{"formula": "ordered CaHf0.5Zr0.5O3", "sg": "R3", "xc": "G0W0 with spin-orbit coupling", "calculated band gap [eV]": 6.84}
{"formula": "LiPr2Ni2", "sg": "Cmmm", "xc": "r²SCAN", "remark": "4f levels left out", "calculated band gap [eV]": 0.00}
{"formula": "Tm2GeO5", "sg": "P21/c", "xc": "HSE", "remark": "4f levels left out", "calculated band gap [eV]": 5.63}
{"formula": "PbGe24Si11O72", "sg": "P1", "xc": "HSE", "calculated band gap [eV]": 4.56}